Calculated properties

When Ni substituting for Zn in CaZnSi (space group P6_3/mmc) (1/8 substitution) is calculated with hybrid DFT (HSE06) (remark: doubtful), the substitution energy is 0.31 eV.

We ran DFT-PBEsol on the (010) Ge4S2SeTe surface (space group P2_1/m) (7.8 Å thick layer) and found that its electron affinity is 4.16 eV.